Calculated properties

We ran DD-r2SCAN on Re on the In site in bixbyite In2O3 (on In bonded to 6 O at 2.19 Å on average, magnetization 0 μB per cell at charge +4 and 1 μB per cell at charge +3) and found that its (3+/4+) charge transition level above the VBM is 0.98 eV and its (3+/4+) charge transition level below the CBM is 2.54 eV.
We ran HSE06 + a hydrogenic model with r2SCAN's band mass on Sc on the Zn site in Mg1 Se8 Zn7 (space group #216) (chemically ordered alloy, 4b site, 4 Se neighbors, mean bond length 2.47 Å) (remark: less sure for a partly filled d or f shell; the host's gap may be too narrow; this method missed its lab check) and found that its (0/+) charge transition level above the VBM is 2.47 eV and its (0/+) charge transition level below the CBM is 0.02 eV.
When the complex formed by F on the N site and Sn on the Ga site in Ga1 N1 (energetically preferred configuration in each charge state) is calculated with DD-r2SCAN (remark: the pair may not be bound; its two charges lie on unlike sites or axes; not checked against measurements), the (+/3+) charge transition level above the VBM is 1.46 eV, the dε(+3/+1)/dP, referenced to the VBM is -11 meV/GPa and the pressure coefficient of the depth of the (+3/+1) charge transition level below the conduction band edge is 48 meV/GPa.
We ran r2SCAN with HSE06 band edges + a hydrogenic model with r2SCAN's band mass on Ge on Ga's site in luzonite Ga3AlAs4 (space group P-43m) (an ordered alloy) (remark: this method missed its lab check) and found that its (0/+) charge transition level above the VBM is 1.66 eV and its (0/+) charge transition level below the CBM is 0.01 eV.
When one extra W atom in amorphous SiC:H containing 42% H (lowest-energy site per supercell, averaged over supercells) is calculated with r2SCAN (remark: not checked against measurements; the glass is a bond-switching model; charge or spin leaves the guest in some cells; inside a band), the (2+/3+) charge transition level above the VBM is -0.93 eV.
When a vacancy of Te in zinc-blende CdTe (space group F-43m) (net spin 1 μB at charge +1 and 0 μB at charge 0) is calculated with DD-r2SCAN (remark: one charge is never the lowest (negative U)), the (0/+) charge transition level above the VBM is 0.72 eV and the (0/+) charge transition level below the CBM is 1.08 eV.
We ran DD-r2SCAN on Ti on Zr's site next to Y on Zr's site in monoclinic ZrO2 (space group P21/c) (in its lowest form at each charge) (remark: the pair may not be bound; not checked against measurements) and found that its (2-/-) charge transition level above the VBM is 4.38 eV, its dε(-1/-2)/dP, referenced to the VBM is 21 meV/GPa and its pressure coefficient of the depth of the (-1/-2) charge transition level below the conduction band edge is -19 meV/GPa.
When the complex formed by a substitutional Al dopant and a substitutional N dopant in C (space group #227) (energetically preferred configuration in each charge state) is calculated with r2SCAN, the (-/0) charge transition level above the VBM is 4.01 eV, the dε(0/-1)/dP, referenced to the VBM is 13 meV/GPa and the pressure coefficient of the depth of the (0/-1) charge transition level below the conduction band edge is -8 meV/GPa.
We ran DD-RSH-CAM on Er on the Mo site in 3R-MoS2 (space group #160) (remark: the carriers may be the host's own; this method missed its lab check; 4f levels left out) and found that its (2-/-) charge transition level above the VBM is 0.66 eV and its (2-/-) charge transition level below the CBM is 0.66 eV.
When Re on the Sc site in cubic Sc2O3 (substitutional site 8a, coordination number 6 with O ligands, mean bond length at the site 2.12 Å) is calculated with HSE06 (remark: spin-orbit coupling matters here, and is left out; less sure for a partly filled d or f shell; the host's gap may be too narrow), the (3+/4+) charge transition level above the VBM is 1.14 eV, the (3+/4+) charge transition level below the CBM is 4.57 eV, the (2+/3+) charge transition level above the VBM is 1.72 eV, the (2+/3+) charge transition level below the CBM is 3.99 eV, the (+/2+) charge transition level above the VBM is 2.28 eV and the (+/2+) charge transition level below the CBM is 3.43 eV.
When the complex formed by Li on the Al site and S on the N site in Al1 N1 (energetically preferred configuration in each charge state) is calculated with DD-r2SCAN (remark: not checked against measurements), the (-/0) charge transition level above the VBM is 1.85 eV, the dε(0/-1)/dP, referenced to the VBM is -1 meV/GPa and the pressure coefficient of the depth of the (0/-1) charge transition level below the conduction band edge is 45 meV/GPa.
When the complex formed by a substitutional As dopant and a substitutional Pt dopant in Si (total magnetization (μB): 0 for q = +1, 1 for q = 0) is calculated with r2SCAN (remark: this method missed its lab check), the (0/+) charge transition level above the VBM is 0.41 eV and the (0/+) charge transition level below the CBM is 0.37 eV.